First-principles data

Calculations on LiCoO2 (lithium cobalt oxide) (P63mc, hexagonal) with r²SCAN (remark: doubtful: it includes the strain energy of another functional's geometry) yield an E − E(R-3m) of 21.34 meV per atom.
With DFT-LDA, we obtain for 6H-germanium carbide (relaxed from P63mc polymorph 2) an E − E(R-3m) of -100.5 meV per atom.
Calculations on wurtzite SiGe (P63mc) with rSCAN yield an E − E(R-3m) of 22.42 meV per atom.
With LDA (VWN), we obtain for MgO (magnesium oxide) (remark: doubtful: it includes the strain energy of another functional's geometry) an E − E(R-3m) of -62.22 meV per atom.
Calculations on CdCl2 (cadmium chloride) (P-3m1, trigonal) with DFT-LDA yield an E − E(R-3m) of 0.57 meV per atom.
Calculations on ordered PbS0.5Se0.5 (P4/mmm, tetragonal) with r²SCAN yield an E − E(R-3m) of 11.48 meV per atom.
With r²SCAN, we obtain for ordered Mg0.75Zn0.25O (Pm-3m, cubic) (remark: doubtful: it includes the strain energy of another functional's geometry) an E − E(R-3m) of -2.48 meV per atom.
Calculations on CaC2-II (C2/c) with DFT-LDA (remark: doubtful: it includes the strain energy of another functional's geometry) yield an E − E(R-3m) of -52.35 meV per atom.
Calculations on ordered Si0.5Sn0.5 (F-43m, cubic) with GFN1-xTB (tight binding) yield an E − E(R-3m) of 132.1 meV per atom.
With PW91, we obtain for ordered Hf0.5Zr0.5O2 (I41/a, tetragonal) (remark: doubtful: it includes the strain energy of another functional's geometry) an E − E(R-3m) of -31.76 meV per atom.
Calculations on PtTe (Fm-3m, cubic) with WC (remark: doubtful: it includes the strain energy of another functional's geometry) yield an E − E(R-3m) of 153.8 meV per atom.
Calculations on 6H-cadmium iodide (P3m1, trigonal) with GGA-PBEsol (remark: doubtful: it includes the strain energy of another functional's geometry) yield an E − E(R-3m) of 0.10 meV per atom.